DFT results

Within r²SCAN+rVV10, C8H8HoNO9 in P-1 is found to have a C11 of 62.3 GPa, a C12 of 28.6 GPa, a C13 of 27.5 GPa, a C22 of 44.9 GPa, a C23 of 25.9 GPa and a C33 of 78.3 GPa. GaCo2 in Pnma was studied in r2SCAN, where its magnetization M equals 1.02 μB per atom. InPtSb in P4/nmm was studied in r2SCAN, where its real part of the dielectric constant at a wavelength of 633 nm equals -1.4 and its dielectric loss factor ε″ at 633 nm wavelength equals 16. IrFeCaGe2 in I-4m2 was studied in r2SCAN (remark: metallic, and in good metals electrons carry most of the heat), where its Pugh's ductility index (B/G) equals 2.00, its P-wave velocity V_P equals 4.68 km/s, its speed of sound (transverse waves) equals 2.56 km/s, its Debye-averaged speed of sound equals 2.86 km/s, its Debye temperature equals 328 K and its κ_min equals 0.81 W/(m·K).